DFT results

Q: What does hybrid DFT (HSE06) give for CrPt6W [P-6m2, No. 187]?
A: The calculated band gap Eg is 0.00 eV.